| compound | theory | remark | ideal work of separation [J/m^2] |
|---|---|---|---|
| Fm-3m ScAs(100) on F-43m ZnSe(110) | r2SCAN+rVV10 | this method failed a lab check: work of separation | 0.78 |